According to PBEsol ΔSCF on r2SCAN+rVV10 geometries, a surface W atom (bonded to H and 10 W, and to O of the adsorbate; 0.1 Å above the adsorbate-free surface's top heavy atom) beside the adsorbed product of the step H2O → OH* + H* (H2O dissociates at a bond to H) on adsorbate-free W (110) facet (adsorbed at an areal density of 0.88/nm²) (remark: its lab check passed, but had no case like this; the product may have lower forms) has a W 4f7/2 core-level binding energy (CLBE, Fermi-level reference, aligned to one measured peak) of 31.41 eV and an E_B(W 4f7/2) − E_B(substrate W 4f7/2) of 0.02 eV.